First-principles data

| crystal | symmetry | functional | electronic DOS at the Fermi energy [per eV per atom] |
|---|---|---|---|
| Cr3Ni13 | Amm2 | r2SCAN meta-GGA | 1.10 |
| Zr4CS | C2/m | r2SCAN meta-GGA | 0.41 |
| VCrFeGa | F-43m | r2SCAN meta-GGA | 0.67 |
| BaCa2Ag2 | I4/mmm | r2SCAN meta-GGA | 0.50 |
| Ti2Pd3Al | P2/m | r2SCAN meta-GGA | 0.50 |
| Sr8RhZn2 | C2/m | r2SCAN+rVV10 | 0.62 |
| Sr2RhN | P4/mmm | r2SCAN+rVV10 | 0.46 |
| Ti3VMn2 | P4/mmm | r2SCAN meta-GGA | 1.05 |
| YScC | P3m1 | r2SCAN+rVV10 | 0.49 |